DFT results

Formula, System, Method, Mn–Cl bond length [Å], r(Mn-OH) [Å], d(Mn–OH2) [Å]
aqueous [MnCl2(OH)(H2O)]⁻, "tetrahedral, sextet", B3LYP-D4/C-PCM with no outer waters, 2.385, 1.982, 2.217